First-principles data

1. amorphous InGaZnO4 of low density (4.75 g/cm³), Ga atom (bonded to 4 O; 2.78 Å from the defect) at interstitial H (charge -1; as a hydroxyl; nearest metals Zn at 2.6 Å, Zn at 2.6 Å, In at 2.7 Å, Ga at 2.8 Å and Ga at 3.1 Å): LAK on r2SCAN geometries (remark: such values missed their lab check; a learned potential made the glass; metals trap two of the electrons, and in HSE06 such forms are almost never as stable as charge +1) gallium-71 quadrupolar coupling C_Q 13.0 MHz